DFT results

Crystal; Space group; Case; Theory; Remark; Result
4H-SiC; P63mc; Al on Si's site next to Cl on C's site, in its lowest form at each charge; hybrid DFT (HSE06); "its two charges lie on unlike sites or axes; not checked against measurements"; "transition level above valence band (+2/+1) 2.14 eV; pressure coefficient of the transition level's height above the valence band (+2/+1) 8 meV/GPa; pressure coefficient of the transition level's depth below the conduction band (+2/+1) -6 meV/GPa"
HfZrO₄ (HZO); Pc; gold atom occupying a hafnium lattice site (AuHf), spin-polarized, total moment 0 μB at charge state +1 and 1 μB at charge state 0; DD-r²SCAN; -; "transition level above valence band (+1/0) 1.58 eV; transition level below conduction band (+1/0) 4.75 eV"